HSE06 run on Hf2CoAl8 (P4/mmm), Zr substituting for Hf, 1 in 8 (remark: doubtful: it includes the strain energy of another functional's geometry) finished: substitution energy E_sub = -0.5 eV
r2SCAN run on OSc3 (R-3c), lanthanum replacing scandium (La_Sc), on 1 of 24 sublattice sites finished: substitution energy E_sub = 0.8 eV